DFT results

According to HSE06 on r2SCAN geometries, an O atom (bonded to 2 In and 1 Zn at 1.88 to 2.08 Å) in amorphous multicomponent oxide with In, Ga and Zn cations in a mole ratio of 3:1:1 (quenched sample no. 5, free of defects) (remark: such values missed their lab check; a learned potential made the glass) has a quadrupole coupling C_Q of ¹⁷O of 5.60 MHz.

According to r2SCAN+rVV10, a surface W atom (bonded to H and 10 W, and to C of the adsorbate; level with the adsorbate-free surface's top heavy atom; one of 2 alike) beside the adsorbed product of the step GaMe3 → GaMe2* + Me* on clean (110) surface of tungsten (areal coverage of 0.88 per square nanometer) (remark: the product may have lower forms) has a bond length W-H of 2.21 Å, a shortest bond length W-W of 2.70 Å, a longest bond length W-W of 3.15 Å and a bond length W-C (to the adsorbate) of 2.42 Å.

According to ωB97M-V/C-PCM//B3LYP-D4, the aqueous-phase hydrolysis of the Zr-O linkage by water in the Zr(OH)3-OZr(OH)3 cluster representing ZrO2 (microsolvated by 3 additional waters, hydrolysis in pure water) (remark: this method missed its lab check; the change with temperature is unreliable; the metal has fewer neighbors than in many solids, so may react far more easily than its film; the metal may hold too few waters; ωB97M-V's barriers on metals are below measured ones; forms with a further bridge, which can be much lower, were left out) has a log10 of the Eyring rate per bond in s⁻¹ (80 °C, in pure water) of 4.0 and a log10 of the Eyring rate per bond in s⁻¹ (160 °C, in pure water) of 5.4.

At the HSE06 on r2SCAN geometries level, In_P substitutional defect at a 30° Shockley partial with P core in InP (F-43m) (Burgers vector 1/6⟨112⟩, line along ⟨110⟩, glide plane (111), core structure: glide set, with its core atoms paired along the line, one defect per 16.7 Å of line) (remark: the same calculation in r2SCAN missed its lab check in Si) shows a binding energy to the dislocation (positive if they attract, Fermi level 0.55 eV above the valence band) of 1.38 eV and a binding energy to the dislocation (positive if they attract, Fermi level 1.29 eV above the valence band) of 1.49 eV.

According to HSE06 on r2SCAN geometries, an In atom (bonded to 6 O at 2.10 to 2.29 Å) (the lower in coupling of 2 such) in amorphous InZnO_x (In/Zn = 5/1) (quenched sample no. 6, free of defects) (remark: such values missed their lab check, which had only other elements; a learned potential made the glass) has a quadrupole coupling C_Q of ¹¹⁵In of -151 MHz.

According to LDA on r2SCAN+rVV10 geometries, a shorted capacitor of polar (Pca21) ZrO2 (001) on Ti-ended TiN(111) and under Mo(110) (8 cation planes thick, rock-salt TiN and bcc Mo strained to fit the film, abrupt single-domain model, polarization counted from cubic fluorite, polarized away from the top interface) (remark: the same calculation in HSE06 missed its lab check; a band edge is near the Fermi level in r2SCAN+rVV10, so carriers may spill into the film; electrons in the film probably pin an interface's barrier) has an electron barrier (interface that the polarization points away from) of 1.09 eV, an electron barrier (interface that the polarization points toward) of 0.20 eV, a hole barrier (interface that the polarization points away from) of 2.74 eV and a hole barrier (interface that the polarization points toward) of 3.62 eV.

According to r2SCAN ΔSCF, an O atom (neighbours In at 2.05 Å (which has 5 O), In at 2.06 Å (5 O), In at 2.14 Å (5 O); 2.54 Å from the defect) at an O vacancy with one H 3.5 Å away (charge -1; as H on metal; the missing O was bonded to 3 In and 1 Zn; the metals nearest to the vacant site are In at 1.9 Å, In at 2.2 Å, In at 2.2 Å, In at 2.4 Å and Zn at 2.9 Å) in amorphous multicomponent oxide with In, Ga and Zn cations in a mole ratio of 4:2:3 (remark: not checked against measurements; a learned potential made the glass; it may ionize in a larger cell; metals trap two of the electrons, and in HSE06 such forms are almost never as stable as charge +1; without the cell's charged background, about 0.2 eV higher per unit of positive charge) has a core-level O 1s binding-energy shift (relative to its element's mean in the defect-free film) of -1.69 eV.

At the rev-vdW-DF2 level, the decomposition of SiH2I2* to SiHI2* + H* over silicon-terminated tetragonal WSi2(112) with preadsorbed oxygen (12.9 atoms/nm²) (surface cell area 1.24 nm²) (remark: not checked against measurements; the surface itself rearranges; it may split as it lands; may include a further rebuilding of the surface) shows a reaction energy (each species adsorbed separately) of -0.26 eV.

At the LAK with a full core hole on r2SCAN geometries level, an O atom (of a hydroxyl; neighbours Ga at 1.91 Å (which has 4 O), Ga at 2.05 Å (6 O), Ga at 2.30 Å (6 O); H at 0.976 Å; 0.98 Å from the defect) at interstitial H (charge +1; as a hydroxyl; nearest metals Ga at 2.3 Å, Ga at 2.4 Å, Ga at 2.7 Å, Ga at 2.7 Å and Ga at 3.0 Å) in amorphous-phase Ga2O3 (1 eV smearing, energy calibration from the experimental ZnO peak position) (remark: not checked against measurements; a learned potential made the glass) shows a peak cross-section of the O K-edge absorption (1st of 2 peaks) of 1.71 Mb and a peak cross-section of the O K-edge absorption (2nd of 2 peaks) of 1.14 Mb.

At the r2SCAN+rVV10//rev-vdW-DF2 level, the elementary step CH3CO* + * → CH2CO* + H* on Pt(111) (remark: not checked against measurements) shows a reaction energy (each species adsorbed separately) of -0.05 eV.

At the PBEsol ΔSCF on r2SCAN geometries level, the C-Se pair (C_As–Se_As) in zinc blende GaAs (F-43m) (charge 0, atom: Ga with 1 C at 2.02 Å, 2 As at 2.49 Å and 1 Se at 2.69 Å, 2.0 Å from the defect) (remark: such values missed their lab check, which had only other elements; one k-point can split like atoms by about 0.3 eV) shows a core-level Ga 2p binding-energy shift (relative to the perfect crystal) of 0.21 eV.

According to r²SCAN, a Ga atom (bonded to 4 O at 1.82 to 1.93 Å) in amorphous GaZnO_x (Ga/Zn = 2/1) (quenched sample no. 6, free of defects) (remark: such values missed their lab check; a learned potential made the glass) has a quadrupole coupling C_Q of ⁷¹Ga of -20.6 MHz and a field-gradient asymmetry η of 0.70.

At the optB88-vdW on rev-vdW-DF2 geometries level, an ordered monolayer of the alkyne C14H26 (C-H* + R-C≡CH → C-CH=CHR*, R = dodecyl) on diamond(111), with one H on each top C atom (remark: this kind of calculation missed its lab check) shows a packing density with the lowest energy per molecule (out of 3.65, 4.56 and 5.21) of 4.56 molecules/nm².

According to r2SCAN+rVV10, the reaction H(surface) + 1/2 I2(g) → I(surface) + 1/2 H2(g) on 4H-SiC(000-1) with a full H monolayer on the surface C atoms, after 9.2 nm⁻² of the H have been replaced by I (0.98 nm² surface cell) (remark: this method missed its lab check on metals; on the hexagonally stacked one of this polytype's two terraces; this coverage is unstable against its neighbours, or a lower structure was missed) has a mean reaction energy (from zero up to this coverage) of 1.64 eV.

At the PBEsol on HSE06 geometries level, Pd on Ti's site in rutile TiO2 (P42/mnm) (charge -1, spin 1/2, about D2h symmetry, nucleus: Ti with 6 O at 1.88 to 2.01 Å, 2.91 Å from the atom with the most spin, mean of 2 alike) (remark: hardly checked against measurements for such a metal) shows an isotropic ⁴⁷Ti hyperfine coupling a of 1.29 MHz and an axial ⁴⁷Ti hyperfine coupling b (A∥ = a + 2b) of 0.42 MHz.

According to rev-vdW-DF2, the reaction Al(N(CH3)2)(dmap)* → Al(dmap)* + N(CH3)2* on Al-terminated Ni2Al3(10-11) (dmap: 1-dimethylamino-2-propoxide) has a Al-N distance in the transition state (breaking bond) of 3.00 Å, a magnitude of the transition state's imaginary frequency (rigid slab) of 119 cm-1, a net Bader charge on the adsorbate in the transition state of -1.10 e and a zero-point correction to the forward barrier of -0.06 eV.